We ran DFT-PBEsol on Sr3Ta2O8 [R-3m] (-1% uniaxial deformation along [1-100]) (remark: doubtful: the cells may differ in a second way, such as a distortion that only some of them made, so their differences needn't come from the stated change) and found that its mean electron mass is 0.43 m_e.
When Pb7S2Se2Te3 [R-3m] is calculated with DFT-PBEsol, the mean electron mass is 0.12 m_e.
When C10H6Se2 [P-1] (at 1 gigapascals) is calculated with HSE06+D3, the mean electron mass is 1.23 m_e.
We ran DFT-PBEsol on Zn2WMoN4 [P-6m2] (remark: doubtful: the gap is so narrow that the bands may be inverted) and found that its mean electron mass is 0.48 m_e.
We ran DFT-HSE06 on yttrium fluoride (YF3) [P6_3/mmc] and found that its mean electron mass is 2.36 m_e.
We ran DFT-r2SCAN on MgCdSn2O6 [R3] and found that its mean electron mass is 0.26 m_e.
We ran HSE06+D3 on H2GaCl5 [P1] and found that its mean electron mass is 0.77 m_e.
When lanthanum yttrium oxide (LaYO3) [R-3] ((11-20)-plane biaxial strain: +0.75%) is calculated with DFT-PBEsol, the mean electron mass is 0.56 m_e.